[transition-state theory on RPBE with PBEsol's prefactor] single Ru adatom at a B step of stepped Ru(0001) (triangular microfacet, every third step-edge site being Ti) (remark: the same calculation in r2SCAN+rVV10 missed its lab check on barriers; the adatom is metastable, as it's lower once it enters or rearranges the surface; functionals disagree on its spin; the added element's arrangement is assumed; the prefactor is assumed, and may be tenfold off): rate per path of descending the step by exchange (25 °C) = 2.7e+07 s⁻¹, rate per path of descending the step by exchange (100 °C) = 2.9e+08 s⁻¹, rate per path of descending the step by exchange (250 °C) = 4.4e+09 s⁻¹, rate per path of descending the step by exchange (400 °C) = 2e+10 s⁻¹
[r²SCAN+rVV10] substrate-free HfO2 film 8 cation layers thick, cut parallel to the (112) plane of the tetragonal P42/nmc crystal, indexed with a = 3.6 Å, b = 3.6 Å, c = 5.2 Å, 1 × (O → 2 Cl) per 36 Å² surface cell on each side (remark: not checked against measurements; it may have no barrier to the lower form; only metastable): mean bond length in cation layer 1 (counted from the surface, mean of both faces) = 2.164 Å, mean bond length in cation layer 2 (counted from the surface, mean of both faces) = 2.099 Å, mean bond length in cation layer 3 (counted from the surface, mean of both faces) = 2.165 Å, mean bond length in cation layer 4 (counted from the surface, mean of both faces) = 2.135 Å
[r²SCAN-D4//ωB97X-D3(BJ)] the gas-phase protolysis Pt(MeCp)(CH3)3 + HI → Pt(MeCp)(CH3)2I + CH4 (remark: the same calculation in ωB97M-V missed its lab check on transition metals' reaction enthalpies): reaction enthalpy at 298 K = -118.7 kJ/mol
[LAK on r²SCAN geometries] amorphous 2:3:1 indium-gallium-zinc oxide, In atom (neighbours O at 2.03, 2.07, 2.07 and 2.13 Å; nearest metal Zn at 3.28 Å; 2.29 Å from the defect) at an O vacancy (charge +1; the missing O was bonded to 3 In; nearest metals In at 1.7 Å, In at 2.2 Å, In at 2.3 Å, Ga at 3.1 Å and Zn at 3.4 Å) (remark: a learned potential made the glass; this form is never the stable one in HSE06): net s spin on the atom (in its PAW sphere) = 0.009 electrons, net p spin on the atom (in its PAW sphere) = 0.005 electrons, net d spin on the atom (in its PAW sphere) = 0.005 electrons
[PBEsol on rescaled r²SCAN geometries] CoSi2 [Fm-3m], freestanding 0.75-nm-thick (110)-oriented thin film, 4 atomic layers thick, top surface covered by an ordered nitrogen overlayer at 5 atoms nm⁻², T = 300 K, current ∥ [1-10] (remark: not checked against measurements): ballistic conductance per width (Fermi level shifted by -0.2 eV) = 5.30 G₀/nm, ballistic conductance per width (Fermi level shifted by -0.1 eV) = 5.74 G₀/nm, ballistic conductance per width (Fermi level shifted by +0.1 eV) = 6.03 G₀/nm, ballistic conductance per width (Fermi level shifted by +0.2 eV) = 5.00 G₀/nm
[r²SCAN+rVV10] (001) facet of SnF4, reaction Sn(CH3)4* → Sn vacancy + Sn(CH3)4(g) at a top Sn atom (originally bonded to 6 F), 1.65 nm² supercell (remark: not checked against measurements; a state is an ion pair, not a neutral adsorbed molecule; a state may be metastable): desorption energy of the etch product = 2.31 eV
[harmonic transition-state theory on optB88-vdW//rev-vdW-DF2] loss of one H atom from adsorbed NH2NH to the Mo(321) surface, leaving NHNH* and H* (remark: the same calculation in rev-vdW-DF2 missed its lab check on barriers): log10 of the forward rate constant in s⁻¹ (200 °C) = 6.0, log10 of the forward rate constant in s⁻¹ (300 °C) = 7.3, log10 of the forward rate constant in s⁻¹ (400 °C) = 8.2, log10 of the backward rate constant in s⁻¹ (300 °C, per site at unit coverages) = -1.1
[HSE] GaInO4Zn [P2/m], W_In–V_In complex, Ga and Zn ordered in rows, charge +1, spin 1/2, on the In site with 6 O at a mean 2.19 Å and the In site with 6 O at a mean 2.19 Å, about C1 symmetry, nucleus: In with 6 O at 2.09 to 2.28 Å, 2.23 Å from the atom with the most spin (remark: the isotropic part lacks core polarization): isotropic ¹¹⁵In hyperfine coupling a = -74.0 MHz, axial ¹¹⁵In hyperfine coupling b (A∥ = a + 2b) = -2.12 MHz
[B2GP-PLYP-D3(BJ)//ωB97X-D3(BJ)] H atom loss from gaseous OsH2 to form OsH (remark: not checked against measurements): bond dissociation energy at 0 K = 2.72 eV
[scalar-relativistic r²SCAN] isolated neutral Ga–In atom pair, lowest electronic state found, interaction energy divided by the bare nuclear Coulomb repulsion (remark: not checked against measurements): screening function (0.7 Å apart) = 0.0226, screening function (0.8 Å apart) = 0.0160, screening function (0.9 Å apart) = 0.0114, screening function (1 Å apart) = 0.00787, screening function (1.1 Å apart) = 0.00538, screening function (1.2 Å apart) = 0.00369
[HSE06 ΔSCF on r²SCAN+rVV10 geometries] pristine am-Al2O3 surface, surface Al atom (bonded to 3 O, and to Cl of the adsorbate; 0.2 Å below the adsorbate-free surface's top heavy atom) beside reacted TiCl4 (split into Cl3Ti (on Al and O) and Cl (on Al)), surface concentration Γ = 0.90 nm⁻² (remark: its lab check passed, but had no case like this; one small patch, and a learned potential made the glass; its calibration, in a metal, may not carry over; other products may be lower): core-level Al 2p3/2 binding energy (from the vacuum level of the adsorbate-free surface, calibrated to one measured line) = 80.44 eV
[transition-state theory on HSE06-D3(BJ)//r²SCAN+rVV10] wurtzite CoO(0001) with 5.7 bridging OH per nm² (a model of cobalt's native oxide), reaction O-H* + Hf(NMe2)4 → O-Hf(NMe2)3* + HNMe2 (Hf(NMe2)4 = tetrakis(dimethylamido)hafnium) at a full inhibitor layer of acetic acid (bound by AcOH + OH* → C2H3O2* + H2O; 5.7 per nm²), less one molecule per cell,, 1.40 nm² cell, gas at 10 Pa (remark: not checked against measurements; with estimated vibrations): log10 of the net rate per site in s⁻¹, ignoring competing reactions (150 °C) = -17.4, log10 of the net rate per site in s⁻¹, ignoring competing reactions (250 °C) = -15.5, log10 of the net rate per site in s⁻¹, ignoring competing reactions (350 °C) = -14.1
[transition-state theory on r²SCAN-D4//PBE0-D3(BJ)] gas-phase reaction SiCl3(O2CH) → SiHCl3 + CO2 (remark: not checked against measurements): log10 of the high-pressure rate constant in s⁻¹ (200 °C) = -11.0, log10 of the high-pressure rate constant in s⁻¹ (300 °C) = -6.8, log10 of the high-pressure rate constant in s⁻¹ (400 °C) = -3.9
[RPBE-D3//r²SCAN+rVV10] atomic F adsorbed on amorphous SiO2 with 2.1 OSiMe3 and 2.1 OH per nm², at an adsorbate coverage of 0.69 per square nanometre (remark: not checked against measurements; one small patch, and a learned potential made the glass; the surface is metastable, as it has a lower form; at best metastable, as a reacted form is lower in r2SCAN+rVV10; a bond of the surface opens): adsorption energy (negative if bound) = -1.80 eV, adsorption energy (against half a free F2 molecule) = -0.82 eV
[rev-vdW-DF2] reaction MoF* → Mo* + F* on Si-terminated tetragonal MoSi2(112) precovered with 12.1 F per nm², supercell area of 1.24 nm² (remark: the barrier may be too high, as the path starts above the reactants' lowest state; the surface itself rearranges; the layer rearranges into a higher form than its reference, and a lower one may exist; may include a further rebuilding of the surface): Mo-F distance in the transition state (breaking bond) = 3.99 Å, magnitude of the transition state's imaginary frequency (rigid slab) = 73 cm-1, net Bader charge on the adsorbate in the transition state = -0.73 e, zero-point correction to the forward barrier = -0.01 eV
[r²SCAN on HSE06 geometries] HfZrO4 [Pc], vacancy of O next to interstitial H, polar orthorhombic phase, Hf and Zr in alternate (001) planes, charge -2, spin 1/2, on the O site with 1 Hf and 2 Zr at a mean 2.11 Å, about C1 symmetry, nucleus: Hf with 7 O at 2.02 to 2.28 Å, 3.39 Å from the atom with the most spin: net spin on the atom (in its Voronoi cell) = -0.013 electrons